Crystal	Symmetry	Case	Functional	c [angstrom]	Mean dopant–neighbour distance over the 11 closest atoms [angstrom]	per-atom volume change ΔV/V$_{0}$ [%]
Pt$_{2}$Si	P31m, no. 157	Rh substitutional on Pt (RhPt) (11-fold site), on 1 of 18 sublattice sites	PBEsol	3.577	2.730	-0.019